Computed values

DFT (PBEsol) predicts that Mg₂SSe₄Zn₃ (R3m) has a harmonic average of the effective mass of holes over crystal directions of 0.355 m_e, a G_VRH of 21.27 GPa, a Young's modulus E in the Hill approximation of 56.92 GPa, an elastic tensor component C11 of 93.48 GPa and an elastic tensor component C12 of 41.93 GPa.
mBJ gives Co₃CsK₂Se₆ (C2/m) a harmonic average of the effective mass of holes over crystal directions of 0.628 m_e.
r²SCAN+D3(BJ) predicts that AuPS₂ (Cm) has a harmonic average of the effective mass of holes over crystal directions of 0.824 m_e.
DFT (PBEsol) gives Sr4SSe3 (P4/mmm) a harmonic average of the effective mass of holes over crystal directions of 0.427 m_e, a G_VRH of 30.41 GPa, a Young's modulus E in the Hill approximation of 75.07 GPa, an elastic tensor component C11 of 85.28 GPa and an elastic tensor component C12 of 40.22 GPa.
GLLB-SC gives Hf₂PtS₆ (P3̄m1) a harmonic average of the effective mass of holes over crystal directions of 1.275 m_e.
HLE17 predicts that Cl₆K₂S (C2/m) (remark: doubtful) has a harmonic average of the effective mass of holes over crystal directions of 2.587 m_e.
mBEEF gives PtS₆SnTi (P3m1) a harmonic average of the effective mass of holes over crystal directions of 1.715 m_e.
DFT-LDA gives AlHNNa (P6₃mc) a harmonic average of the effective mass of holes over crystal directions of 1.204 m_e.
HSE06+D3(BJ) gives Br₂INbO (C2/m) a harmonic average of the effective mass of holes over crystal directions of 1.263 m_e.
BEEF-vdW gives YCuSnSe2S (Cc) a harmonic average of the effective mass of holes over crystal directions of 1.360 m_e and an enthalpy of mixing ΔH_mix from the Ama2 end members YCuSnS₃ and YCuSnSe₃ of 2.120 meV/atom.
TASK gives K2LaYTe4 (P2/m) a harmonic average of the effective mass of holes over crystal directions of 0.523 m_e.
DFT (PBEsol) predicts that InNa₂S₄Sc (P3̄m1) has a harmonic average of the effective mass of holes over crystal directions of 0.559 m_e, a G_VRH of 28.15 GPa, a Young's modulus E in the Hill approximation of 71.82 GPa, an elastic tensor component C11 of 111.5 GPa and an elastic tensor component C12 of 34.87 GPa.
DFT (PBEsol) gives Ag₄Ba₃S₆Sr (Cm) a harmonic average of the effective mass of holes over crystal directions of 0.547 m_e, a G_VRH of 23.95 GPa, a Young's modulus E in the Hill approximation of 62.75 GPa, a VRH Poisson's ratio of 0.310 and a longitudinal sound velocity vl (polycrystalline) of 3.956 km/s.
r²SCAN+D3(BJ) gives H₃Nb₂S₆Ta (Cm) a harmonic average of the effective mass of holes over crystal directions of 0.887 m_e.
MS1 gives Y2C3N6 (C2/m) (remark: doubtful) a harmonic average of the effective mass of holes over crystal directions of 1.622 m_e.
DFT (PBEsol) gives AlAu₂GaO₄ (Pnnm) (remark: doubtful: two programs disagree under PBEsol) a harmonic average of the effective mass of holes over crystal directions of 1.176 m_e.